Calculated properties

formula	space group	case	method	remark	result
boron nitride	F-43m, No. 216	point defect Ru_{B}	DFT-HSE06	less sure for a partly filled d or f shell; the host's gap may be too narrow	(+/0) level relative to the valence band maximum 3.29 eV; (+/0) level's depth below the conduction band minimum 2.50 eV; (0/-) level relative to the valence band maximum 4.46 eV; (0/-) level's depth below the conduction band minimum 1.33 eV; (-/2-) level relative to the valence band maximum 5.40 eV; (-/2-) level's depth below the conduction band minimum 0.39 eV
cubic indium(III) phosphide	F-43m, No. 216	V_{P}-V_{In} pair, lowest-energy configuration for each charge state	DFT-HSE06	-	(+/0) level relative to the valence band maximum 0.29 eV; pressure coefficient of the (+1/0) transition level relative to the valence band maximum -46 meV/GPa; d(E_C − E_T)/dp, +1/0 level 134 meV/GPa
bixbyite In2O3	Ia-3	vacancy of O next to a vacancy of O, net spin 1 μB at charge +3 and 0 μB at charge +2, in a metastable form at charge +3	DD-r²SCAN	one charge is never the lowest (negative U); the pair isn't bound at some charges	(3+/2+) level relative to the valence band maximum 1.80 eV; (3+/2+) level's depth below the conduction band minimum 1.72 eV
vacancy of Mo in free-standing monolayer MoS2 (2H) under 2% biaxial compression	-	-	r²SCAN+rVV10	such values missed their lab check	(-/2-) level relative to the valence band maximum 2.12 eV; (-/2-) level's depth below the conduction band minimum -0.10 eV; ε(-1/-2) vs. vacuum -3.98 eV
O2 at an tellurium site in freestanding monolayer 2H-MoTe2	-	-	DFT-HSE06	such values missed their lab check	(+/0) level relative to the valence band maximum -0.11 eV; (+/0) level's depth below the conduction band minimum 1.68 eV; ε(+1/0) vs. vacuum -5.33 eV; (0/-) level relative to the valence band maximum 1.32 eV; (0/-) level's depth below the conduction band minimum 0.25 eV; ε(0/-1) vs. vacuum -3.89 eV
cubic BAs	F-43m	interstitial H, in its lowest form at each charge	DFT-HSE06	not checked against measurements	(0/-) level relative to the valence band maximum 0.96 eV; pressure coefficient of the (0/-1) transition level relative to the valence band maximum -14 meV/GPa; d(E_C − E_T)/dp, 0/-1 level 8 meV/GPa
substitutional Co on the Mo site in freestanding 2H-MoSe2 monolayer	-	-	rev-vdW-DF2	such values missed their lab check	(2+/+) level relative to the valence band maximum -0.55 eV; (2+/+) level's depth below the conduction band minimum 2.04 eV; ε(+2/+1) vs. vacuum -6.08 eV; (+/0) level relative to the valence band maximum 0.32 eV; (+/0) level's depth below the conduction band minimum 1.18 eV; ε(+1/0) vs. vacuum -5.22 eV
wurtzite zinc(II) oxide	-	point defect C_{i}	DFT-HSE06	a lower state may be missing; the host's gap may be too narrow; this method missed its lab check	(4+/2+) level relative to the valence band maximum 1.40 eV; (4+/2+) level's depth below the conduction band minimum 1.14 eV; (2+/+) level relative to the valence band maximum 1.80 eV; (2+/+) level's depth below the conduction band minimum 0.75 eV